Computed values

formula  system  functional  remark  result
excess Cu atom in non-crystalline Hf₄₁Si₁₁N₄₈  relaxation started from the biggest holes in the network, averaged over sites  PBEsol on r2SCAN geometries  the same calculation in r2SCAN missed its lab check; a learned potential made the glass; other atoms move most in some hops; some hops don't start from their lowest state; single hops understate the barrier to diffusion  lowest barrier for a single hop 0.81 eV; solution energy at the easiest hop's saddle against bulk Cu 1.29 eV
excess Sb atom in non-crystalline W₂N  relaxation started from the biggest holes in the network, averaged over sites  r2SCAN  this method missed its lab check; a learned potential made the glass; other atoms move most in some hops; the glass settled further at some sites; single hops understate the barrier to diffusion  lowest barrier for a single hop 2.62 eV; solution energy at the easiest hop's saddle against bulk Sb 3.22 eV
excess Hf atom in non-crystalline Ti₄₂C₁₇N₄₁  relaxation started from the biggest holes in the network, averaged over sites  RPBE on r2SCAN geometries  the same calculation in r2SCAN missed its lab check; a learned potential made the glass; single hops understate the barrier to diffusion  lowest barrier for a single hop 1.48 eV; solution energy at the easiest hop's saddle against bulk Hf -0.10 eV
excess Al atom in non-crystalline Ru₇₀Ta₃₀  relaxation started from the biggest holes in the network, averaged over sites  r2SCAN  this method missed its lab check; a learned potential made the glass; single hops understate the barrier to diffusion  lowest barrier for a single hop 1.32 eV
an extra Y atom in amorphous Ta4N5  relaxed from the largest voids, mean over sites  RPBE on r2SCAN geometries  the same calculation in r2SCAN missed its lab check; a learned potential made the glass; the glass settled further at some sites; single hops understate the barrier to diffusion  lowest barrier for a single hop 1.95 eV; solution energy at the easiest hop's saddle against bulk Y 0.40 eV
an extra W atom in amorphous W2C  relaxed from the largest voids, mean over sites  r2SCAN  this method missed its lab check; a learned potential made the glass; the glass settled further at some sites; a lower path may be missing; some hops don't start from their lowest state; single hops understate the barrier to diffusion  lowest barrier for a single hop 1.95 eV; solution energy at the easiest hop's saddle against bulk W 3.06 eV
excess Cu atom in non-crystalline Ti₃₈B₂₅N₃₇  relaxation started from the biggest holes in the network, averaged over sites  PBEsol on r2SCAN geometries  the same calculation in r2SCAN missed its lab check; a learned potential made the glass; the glass settled further at some sites; single hops understate the barrier to diffusion  lowest barrier for a single hop 0.99 eV; solution energy at the easiest hop's saddle against bulk Cu 1.68 eV
excess Ru atom in non-crystalline Ru₅₀Ti₅₀  relaxation started from the biggest holes in the network, averaged over sites  PBEsol on r2SCAN geometries  the same calculation in r2SCAN missed its lab check; a learned potential made the glass; some hops don't start from their lowest state; the glass settled further at some sites; some hops end in hardly any well; single hops understate the barrier to diffusion  lowest barrier for a single hop 1.02 eV
excess P atom in non-crystalline Ta₄N₅  relaxation started from the biggest holes in the network, averaged over sites  RPBE on r2SCAN geometries  the same calculation in r2SCAN missed its lab check; a learned potential made the glass; some hops don't start from their lowest state; some hops end in hardly any well; single hops understate the barrier to diffusion  lowest barrier for a single hop 1.91 eV; solution energy at the easiest hop's saddle against bulk P 1.81 eV
an extra Si atom in amorphous Ta50C25N25  relaxed from the largest voids, mean over sites  r2SCAN  this method missed its lab check; a learned potential made the glass; other atoms move most in some hops; some hops don't start from their lowest state; the glass settled further at some sites; single hops understate the barrier to diffusion  lowest barrier for a single hop 1.74 eV; solution energy at the easiest hop's saddle against bulk Si 2.41 eV
excess Ir atom in non-crystalline Ta₅₀N₃₂O₁₈  relaxation started from the biggest holes in the network, averaged over sites  RPBE on r2SCAN geometries  the same calculation in r2SCAN missed its lab check; a learned potential made the glass; the glass settled further at some sites; single hops understate the barrier to diffusion  lowest barrier for a single hop 1.59 eV; solution energy at the easiest hop's saddle against bulk Ir 2.66 eV
excess Nb atom in non-crystalline WN  relaxation started from the biggest holes in the network, averaged over sites  r2SCAN  this method missed its lab check; a learned potential made the glass; single hops understate the barrier to diffusion  lowest barrier for a single hop 1.40 eV; solution energy at the easiest hop's saddle against bulk Nb 0.48 eV
excess Na atom in non-crystalline Ta₄N₅  relaxation started from the biggest holes in the network, averaged over sites  PBEsol on r2SCAN geometries  the same calculation in r2SCAN missed its lab check; a learned potential made the glass; the glass settled further at some sites; single hops understate the barrier to diffusion  lowest barrier for a single hop 1.98 eV; solution energy at the easiest hop's saddle against bulk Na 2.01 eV
an extra Ru atom in amorphous Ta40W35Si25  relaxed from the largest voids, mean over sites  RPBE on r2SCAN geometries  the same calculation in r2SCAN missed its lab check; a learned potential made the glass; other atoms move most in some hops; the glass settled further at some sites; single hops understate the barrier to diffusion  lowest barrier for a single hop 1.30 eV; solution energy at the easiest hop's saddle against bulk Ru 1.28 eV
excess W atom in non-crystalline Ta₄₀W₃₅Si₂₅  relaxation started from the biggest holes in the network, averaged over sites  r2SCAN  this method missed its lab check; a learned potential made the glass; some hops end in hardly any well; other atoms move most in some hops; the glass settled further at some sites; single hops understate the barrier to diffusion  lowest barrier for a single hop 1.26 eV; solution energy at the easiest hop's saddle against bulk W 2.73 eV
excess Ir atom in non-crystalline Ti₃₇Al₂₇C₃₆  relaxation started from the biggest holes in the network, averaged over sites  PBEsol on r2SCAN geometries  the same calculation in r2SCAN missed its lab check; a learned potential made the glass; single hops understate the barrier to diffusion  lowest barrier for a single hop 0.90 eV; solution energy at the easiest hop's saddle against bulk Ir -0.52 eV
excess Zn atom in non-crystalline Ti₃₇Al₂₇C₃₆  relaxation started from the biggest holes in the network, averaged over sites  RPBE on r2SCAN geometries  the same calculation in r2SCAN missed its lab check; a learned potential made the glass; a lower path may be missing; the glass settled further at some sites; some hops end in hardly any well; single hops understate the barrier to diffusion  lowest barrier for a single hop 0.88 eV; solution energy at the easiest hop's saddle against bulk Zn 1.37 eV
excess Au atom in non-crystalline Zr₆₁Ni₃₉  relaxation started from the biggest holes in the network, averaged over sites  PBEsol on r2SCAN geometries  the same calculation in r2SCAN missed its lab check; a learned potential made the glass; single hops understate the barrier to diffusion  lowest barrier for a single hop 0.91 eV
excess Cu atom in non-crystalline TiSi  relaxation started from the biggest holes in the network, averaged over sites  RPBE on r2SCAN geometries  the same calculation in r2SCAN missed its lab check; a learned potential made the glass; other atoms move most in some hops; single hops understate the barrier to diffusion  lowest barrier for a single hop 1.27 eV; solution energy at the easiest hop's saddle against bulk Cu 1.31 eV
excess Ru atom in non-crystalline Mo₂C  relaxation started from the biggest holes in the network, averaged over sites  RPBE on r2SCAN geometries  the same calculation in r2SCAN missed its lab check; a learned potential made the glass; single hops understate the barrier to diffusion  lowest barrier for a single hop 2.06 eV; solution energy at the easiest hop's saddle against bulk Ru 2.94 eV
excess Ir atom in non-crystalline Ru₄₆W₂₈N₂₆  relaxation started from the biggest holes in the network, averaged over sites  r2SCAN  this method missed its lab check; a learned potential made the glass; some hops don't start from their lowest state; single hops understate the barrier to diffusion  lowest barrier for a single hop 1.19 eV; solution energy at the easiest hop's saddle against bulk Ir 2.17 eV
an extra Ta atom in amorphous Ta50C25N25  relaxed from the largest voids, mean over sites  PBEsol on r2SCAN geometries  the same calculation in r2SCAN missed its lab check; a learned potential made the glass; a lower path may be missing; the glass settled further at some sites; other atoms move most in some hops; single hops understate the barrier to diffusion  lowest barrier for a single hop 2.55 eV; solution energy at the easiest hop's saddle against bulk Ta 1.90 eV
excess P atom in non-crystalline TaN  relaxation started from the biggest holes in the network, averaged over sites  PBEsol on r2SCAN geometries  the same calculation in r2SCAN missed its lab check; a learned potential made the glass; the glass settled further at some sites; single hops understate the barrier to diffusion  lowest barrier for a single hop 1.86 eV; solution energy at the easiest hop's saddle against bulk P 1.74 eV
excess Ir atom in non-crystalline Ta₄N₅  relaxation started from the biggest holes in the network, averaged over sites  RPBE on r2SCAN geometries  the same calculation in r2SCAN missed its lab check; a learned potential made the glass; the glass settled further at some sites; single hops understate the barrier to diffusion  lowest barrier for a single hop 1.29 eV; solution energy at the easiest hop's saddle against bulk Ir 2.30 eV
an extra Ir atom in amorphous Ti35Al15N50  relaxed from the largest voids, mean over sites  r2SCAN  this method missed its lab check; a learned potential made the glass; single hops understate the barrier to diffusion  lowest barrier for a single hop 1.73 eV; solution energy at the easiest hop's saddle against bulk Ir 2.61 eV
excess Al atom in non-crystalline Ta₄₀W₃₅Si₂₅  relaxation started from the biggest holes in the network, averaged over sites  PBEsol on r2SCAN geometries  the same calculation in r2SCAN missed its lab check; a learned potential made the glass; some hops end in hardly any well; other atoms move most in some hops; some hops don't start from their lowest state; the glass settled further at some sites; single hops understate the barrier to diffusion  lowest barrier for a single hop 1.21 eV; solution energy at the easiest hop's saddle against bulk Al 1.77 eV
excess Rh atom in non-crystalline Hf₄₁Si₁₁N₄₈  relaxation started from the biggest holes in the network, averaged over sites  r2SCAN  this method missed its lab check; a learned potential made the glass; single hops understate the barrier to diffusion  lowest barrier for a single hop 1.43 eV; solution energy at the easiest hop's saddle against bulk Rh 0.71 eV
an extra Rh atom in amorphous Mo2C  relaxed from the largest voids, mean over sites  RPBE on r2SCAN geometries  the same calculation in r2SCAN missed its lab check; a learned potential made the glass; some hops end in hardly any well; single hops understate the barrier to diffusion  lowest barrier for a single hop 2.06 eV; solution energy at the easiest hop's saddle against bulk Rh 2.80 eV
an extra Rh atom in amorphous Ti35Al15N50  relaxed from the largest voids, mean over sites  r2SCAN  this method missed its lab check; a learned potential made the glass; single hops understate the barrier to diffusion  lowest barrier for a single hop 1.12 eV; solution energy at the easiest hop's saddle against bulk Rh 1.96 eV
excess Ru atom in non-crystalline Ta₄N₅  relaxation started from the biggest holes in the network, averaged over sites  r2SCAN  this method missed its lab check; a learned potential made the glass; the glass settled further at some sites; single hops understate the barrier to diffusion  lowest barrier for a single hop 1.12 eV; solution energy at the easiest hop's saddle against bulk Ru 2.05 eV
excess Mo atom in non-crystalline W₂C  relaxation started from the biggest holes in the network, averaged over sites  PBEsol on r2SCAN geometries  the same calculation in r2SCAN missed its lab check; a learned potential made the glass; single hops understate the barrier to diffusion  lowest barrier for a single hop 2.59 eV; solution energy at the easiest hop's saddle against bulk Mo 3.23 eV
excess In atom in non-crystalline Ru₅₀Ta₅₀  relaxation started from the biggest holes in the network, averaged over sites  r2SCAN  this method missed its lab check; a learned potential made the glass; some hops don't start from their lowest state; single hops understate the barrier to diffusion  lowest barrier for a single hop 1.68 eV